| crystal | system | functional | remark | result |
|---|---|---|---|---|
| unsupported 6-cation-layer HfO2 (001) slab cleaved from the monoclinic P21/c phase | 2 O_ads (peroxide)/26 Å² on each face | r²SCAN+rVV10 | not checked against measurements | percentage change from bulk in the separation of cation layers 1 and 2 (labelled from the surface inwards, mean of upper and lower faces) 1.1 %; percentage change from bulk in the separation of cation layers 2 and 3 (labelled from the surface inwards, mean of upper and lower faces) 1.3 %; percentage change from bulk in the separation of cation layers 3 and 4 (labelled from the surface inwards, mean of upper and lower faces) 1.1 % |
| free-standing (100) film of 6 cation layers cut from body-centred tetragonal (P42/mnm) GaN | hkl for a 5.5 × 5.5 × 3.2 Å cell, 2×1 in-plane cell, +2 H2O per face per 35 Å² | r²SCAN+rVV10 | not checked against measurements | percentage change from bulk in the separation of cation layers 1 and 2 (labelled from the surface inwards, mean of upper and lower faces) -0.5 %; percentage change from bulk in the separation of cation layers 2 and 3 (labelled from the surface inwards, mean of upper and lower faces) -0.2 %; percentage change from bulk in the separation of cation layers 3 and 4 (labelled from the surface inwards, mean of upper and lower faces) -0.2 % |
| unsupported 6-cation-layer ZrO2 (100) slab cleaved from the monoclinic P21/c phase | 2 O_ads (peroxide)/28 Å² on each face | r²SCAN+rVV10 | not checked against measurements | percentage change from bulk in the separation of cation layers 1 and 2 (labelled from the surface inwards, mean of upper and lower faces) 2.3 %; percentage change from bulk in the separation of cation layers 2 and 3 (labelled from the surface inwards, mean of upper and lower faces) 0.1 %; percentage change from bulk in the separation of cation layers 3 and 4 (labelled from the surface inwards, mean of upper and lower faces) 0.4 % |
| (11-20)-cut slab of B4 (wurtzite, P63mc) AlN with 10 cationic layers and vacuum on both sides | NH3 uptake: 1 per 27 Å² per face | r²SCAN+rVV10 | not checked against measurements | percentage change from bulk in the separation of cation layers 1 and 2 (labelled from the surface inwards, mean of upper and lower faces) -5.5 %; percentage change from bulk in the separation of cation layers 2 and 3 (labelled from the surface inwards, mean of upper and lower faces) 1.1 %; percentage change from bulk in the separation of cation layers 3 and 4 (labelled from the surface inwards, mean of upper and lower faces) -0.2 %; percentage change from bulk in the separation of cation layers 4 and 5 (labelled from the surface inwards, mean of upper and lower faces) 0.1 %; percentage change from bulk in the separation of cation layers 5 and 6 (labelled from the surface inwards, mean of upper and lower faces) 0.0 % |
| a free-standing (011) film of 8 cation layers cut from polar orthorhombic (Pca21) Hf0.5Zr0.5O2 | polar axis c, Hf and Zr in alternate planes, in-plane lattice relaxed, with areas as cut, with 1 × (OH⁻ added on the positive face and H⁺ added on the negative face) per 37 Å² cell | r²SCAN+rVV10 | not checked against measurements | (d_1,2 − d_bulk)/d_bulk for cation planes numbered from the +P face -21.4 %; (d_2,3 − d_bulk)/d_bulk for cation planes numbered from the +P face 10.7 %; (d_3,4 − d_bulk)/d_bulk for cation planes numbered from the +P face -1.8 %; (d_4,5 − d_bulk)/d_bulk for cation planes numbered from the +P face 2.9 %; (d_5,6 − d_bulk)/d_bulk for cation planes numbered from the +P face -1.1 %; (d_6,7 − d_bulk)/d_bulk for cation planes numbered from the +P face 4.9 % |
| substrate-free SnO2 film (tetragonal rutile, P42/mnm) with (101) orientation and 6 layers of cations | HF uptake: 1 per 27 Å² per face | r²SCAN+rVV10 | not checked against measurements | percentage change from bulk in the separation of cation layers 1 and 2 (labelled from the surface inwards, mean of upper and lower faces) -0.9 %; percentage change from bulk in the separation of cation layers 2 and 3 (labelled from the surface inwards, mean of upper and lower faces) 0.2 %; percentage change from bulk in the separation of cation layers 3 and 4 (labelled from the surface inwards, mean of upper and lower faces) -0.2 % |
| free-standing (110) film of 10 cation layers cut from zinc blende (F-43m) ZnO | 4.5 x 4.5 x 4.5 Å reference cell for hkl, uncovered surfaces | r²SCAN+rVV10 | this method missed its lab check | percentage change from bulk in the separation of cation layers 1 and 2 (labelled from the surface inwards, mean of upper and lower faces) -17.4 %; percentage change from bulk in the separation of cation layers 2 and 3 (labelled from the surface inwards, mean of upper and lower faces) 4.5 %; percentage change from bulk in the separation of cation layers 3 and 4 (labelled from the surface inwards, mean of upper and lower faces) -1.9 %; percentage change from bulk in the separation of cation layers 4 and 5 (labelled from the surface inwards, mean of upper and lower faces) 1.1 %; percentage change from bulk in the separation of cation layers 5 and 6 (labelled from the surface inwards, mean of upper and lower faces) -0.8 % |
| brookite TiO2(001) (Pbca, free-standing slab, 6 cation layers) | Miller indices referred to a 9.2 × 5.4 × 5.1 Å cell, 2 HF adsorbed per 50 Å² surface cell on each side | r²SCAN+rVV10 | not checked against measurements | percentage change from bulk in the separation of cation layers 1 and 2 (labelled from the surface inwards, mean of upper and lower faces) 0.4 %; percentage change from bulk in the separation of cation layers 2 and 3 (labelled from the surface inwards, mean of upper and lower faces) 0.2 %; percentage change from bulk in the separation of cation layers 3 and 4 (labelled from the surface inwards, mean of upper and lower faces) -0.4 % |
| free-standing α-Al2O3(11-20) thin film (corundum, R-3c, 8 cation layers) | 4.8 x 4.8 x 13.0 Å reference cell for hkl, uncovered surfaces | r²SCAN+rVV10 | this method missed its lab check | percentage change from bulk in the separation of cation layers 1 and 2 (labelled from the surface inwards, mean of upper and lower faces) -0.7 %; percentage change from bulk in the separation of cation layers 2 and 3 (labelled from the surface inwards, mean of upper and lower faces) 0.3 %; percentage change from bulk in the separation of cation layers 3 and 4 (labelled from the surface inwards, mean of upper and lower faces) 0.0 %; percentage change from bulk in the separation of cation layers 4 and 5 (labelled from the surface inwards, mean of upper and lower faces) 0.0 % |